First-principles data

YCu3O3 in P2/c
functional: r²SCAN
density: 5.72 g/cc
formation energy ΔEcp relative to the most competing phases: 48 meV atom⁻¹
cohesive energy (E_coh): 5.14 eV/atom

Cr2CoGa in P-3m1, compare: mixture
functional: LDA against the same mixture relaxed again
formation energy with respect to competing phases (LDA): 102 meV atom⁻¹

Ca3Ti2VN6 in P-1
functional: r²SCAN
calculated smallest direct gap: 0.67 eV

K2TiTe3 in Cmc2_1
functional: r²SCANh
mean atomic volume: 37.7 Å³/atom

ZrNbFe4 in F-43m
functional: r²SCAN
largest atom-resolved magnetic moment: 2.50 Bohr magnetons
saturation magnetisation μ_0M_s: 1.03 T
absolute spin polarisation at the Fermi level: 24 %
ferromagnetic stabilization energy relative to the lowest competing magnetic order: 68 meV per magnetic atom

PdRuMoO6 in Pc
functional: r²SCAN
enthalpy of formation: -1.38 eV/atom

MnCoP2 in Pmc2_1
functional: r²SCAN
bulk modulus K: 164 GPa

VSeS in P6_3mc
functional: r²SCAN+rVV10
mean atomic volume: 19.1 Å³/atom

Bi2Mn4O9 in C2/c
functional: r²SCAN
shear modulus: 55 GPa
modulus of elasticity in tension: 146 GPa

FeV2O4 in Fd-3m, (110) surface
functional: r²SCAN+rVV10
surface energy per unit area: 1.55 J m⁻²

VCu3P2 in P2_1/m
functional: r²SCAN+rVV10
enthalpy of formation: -0.26 eV/atom

V2NiCu in Ama2
functional: r²SCAN
mean atomic volume: 12.2 Å³/atom